| formula | space group | theory | transverse sound velocity v_t of the polycrystalline aggregate [km s⁻¹] | θ_D from elastic constants [K] |
|---|---|---|---|---|
| tetragonal B7NP6 | I-4m2 | PBEsol | 6.750 | 1007 |